Simulation summary

AgAu₃ [I4/mmm, no. 139] by r²SCAN -> colour CIELAB (L*) 89, colour CIELAB (a*) 9, colour CIELAB (b*) 31, colour CIELAB (C*) 33